DFT results

Q: What does PBEsol give for rhombohedral Au₂InSnSb₂ (R3m, rhombohedral)?
A: The B_0 is 80 GPa.

Task: estimate the PBEsol result for tetragonal TaPd (P4/mmm, tetragonal).
Answer: B_0 231 GPa

Q: What does PBEsol give for Nb5Pb (Cmmm)?
A: The B_0 is 169 GPa.

Task: estimate the PBEsol result for tetragonal Mg₄SiGeO₈ (I4̄, tetragonal).
Answer: B_0 44 GPa